Simulation summary

compound, case, method, remark, isotropic hyperfine parameter a(⁶⁹Ga) [MHz], "b(⁶⁹Ga) (axial hf term, A∥ = a + 2b) [MHz]"
wurtzite gallium mononitride, "Li_Ga–As_N complex, charge +1, spin 1/2, about C1 symmetry, nucleus: Ga with 3 N at 1.91 to 1.94 Å and 1 As at 2.46 Å, 2.46 Å from the atom with the most spin", DD-PBE0 on HSE06 geometries, "a lower, rearranged state exists; the isotropic part lacks core polarization", 39.0, 16.9